Compound & Space group & Case & Functional & Substitution energy [eV] \\
\hline
HfTa$_{2}$Nb$_{3}$N$_{6}$ & P-6m2, no. 187 & substitutional Zr on the Ta site, sublattice concentration 1/8 & r²SCAN+D3(BJ) & -1.13 \\